ordered Na0.625Li0.375F (I4/mmm, No. 139) was studied in PBE+D3(BJ) (remark: doubtful: it includes the strain energy of another functional's geometry), where its E_form equals -2.8 eV/atom.
Within PBE+D3, Cd3Hg2Zn2Te7 (R3m, No. 160) (remark: doubtful: it includes the strain energy of another functional's geometry) is found to have an E_form of -0.3 eV/atom.
CaSnSiO5 (C2/c, No. 15) was studied in SevenNet-0 (machine-learned potential), where its E_form equals -2.5 eV/atom.
Within BLYP, TiGeSi (Fdd2, No. 43) (remark: doubtful: it includes the strain energy of another functional's geometry) is found to have an E_form of -0.1 eV/atom.
Within LDA, Cd2ZnSeTe2 (Imm2, No. 44) is found to have an E_form of -0.4 eV/atom.
HfVSe4 (P2/m) was studied in PET-OMat-S (machine-learned potential) (remark: doubtful: it includes the strain energy of another functional's geometry), where its E_form equals -0.9 eV/atom.
Within PET-OMAD-S (machine-learned potential), SrCuP (P6_3/mmc, No. 194) is found to have an E_form of -0.9 eV/atom.
Within PBEsol, Na4IrO4 (I4/m, No. 87) is found to have an E_form of -1.2 eV/atom.
ordered Ta0.75Nb0.25As0.25P0.75 (Cm, No. 8) was studied in PET-OMat-S (machine-learned potential), where its E_form equals -0.8 eV/atom.
Within PBE+D3(BJ), InGaAlAs3 (P3m1, No. 156) (remark: doubtful: it includes the strain energy of another functional's geometry) is found to have an E_form of -0.3 eV/atom.
HfNbVTiO8 (Pmmm, No. 47) was studied in PBE (remark: doubtful: it includes the strain energy of another functional's geometry), where its E_form equals -2.8 eV/atom.
Within PET-OMat-S+D3(BJ) (machine-learned potential), K6BiSbS8 (Cm, No. 8) is found to have an E_form of -0.9 eV/atom.
Within PBEsol+D3(BJ), ordered Al1.5Ga0.5O3 (R3, No. 146) (remark: doubtful: it includes the strain energy of another functional's geometry) is found to have an E_form of -2.9 eV/atom.
Within PBE, HfNb3N4 (Imm2) is found to have an E_form of -1.3 eV/atom.
Within PBE, Pb4SnSeTe4 (Imm2, No. 44) is found to have an E_form of -0.4 eV/atom.
Zr3Ag3Sn2 (P4mm, No. 99) was studied in PBE (remark: doubtful: it includes the strain energy of another functional's geometry), where its E_form equals -0.2 eV/atom.